DFT results

Q: What does HSE give for the (110) surface of WAlO4 [C2/m] (9.7 Å film)?
A: The IP is 6.08 eV.